DFT results

## Al<sub>2</sub>AgSc<sub>3</sub> (P4/mmm, #123)
SevenNet-l3i5 (machine-learned potential) results
lowest optical phonon at the zone centre (negative if imaginary): 84.81 cm⁻¹

## InSc<sub>2</sub>N<sub>3</sub> (Pmmm, #47)
GGA-PBEsol results
lowest optical phonon at the zone centre (negative if imaginary): 108.5 cm⁻¹
mean lattice thermal conductivity at 300 K: 12.88 W/(m K)
mean lattice thermal conductivity at 300 K with a single isotope of each element: 12.89 W/(m K)

## CdSiTeO<sub>6</sub> (P312, #149)
SevenNet-l3i5 (machine-learned potential) results
lowest optical phonon at the zone centre (negative if imaginary): 116.4 cm⁻¹

## AuIn<sub>2</sub>Ni<sub>3</sub> (P6/mmm, #191)
MACE-MPA-0 (machine-learned potential) results
lowest optical phonon at the zone centre (negative if imaginary): 15.64 cm⁻¹